Within r²SCAN, Sc2NbZn (P4/mmm) is found to have an ε2^inter(0.5 eV) of 72, an ε2^inter(0.75 eV) of 47, an ε2^inter(1 eV) of 38, an ε2^inter(1.25 eV) of 29, an ε2^inter(1.5 eV) of 23 and an ε2^inter(2 eV) of 18. Within r²SCAN, hexagonal Ca2Rh3Si (P63/mmc, no. 194) is found to have an ε2^inter(3 eV) of 11 and an ε2^inter(5 eV) of 4.8. Within r²SCAN, monoclinic YMg11Cu (C2/m, no. 12) is found to have an ε2^inter(0.5 eV) of 120, an ε2^inter(0.75 eV) of 69, an ε2^inter(1 eV) of 48, an ε2^inter(1.25 eV) of 40, an ε2^inter(1.5 eV) of 35 and an ε2^inter(2 eV) of 23. cubic uranium beryllide (Fm-3c, no. 226) was studied in r²SCAN, where its ε2^inter(0.5 eV) equals 131, its ε2^inter(0.75 eV) equals 59, its ε2^inter(1 eV) equals 24, its ε2^inter(1.25 eV) equals 21, its ε2^inter(1.5 eV) equals 15 and its ε2^inter(2 eV) equals 17.